Calculated properties

formula, space group, case, functional, result
tantalum tungsten molybdenum sulfide (Ta₂WMoS₈), "P3m1, trigonal", -, r²SCAN+D3(BJ), lattice constant a 3.246 Å; lattice constant c 24.59 Å
intermetallic La₈Rh₃Co, "R-3m, rhombohedral", -, r2SCAN, lattice constant a 8.440 Å; lattice constant c 18.43 Å
intermetallic Hf₃Co₃Ga, "Cmcm, orthorhombic", -, r2SCAN, lattice constant a 3.954 Å; lattice constant b 9.084 Å; lattice constant c 12.05 Å
CoCaC₂O₆, "R-3, rhombohedral", "P-on-O substitution (P_O), substituted fraction x = 1/24", HSE06, lattice constant a 4.890 Å; lattice constant c 16.41 Å; mean distance from the doped site to its nearest neighbour 1.749 Å; change in volume per atom 4.064 %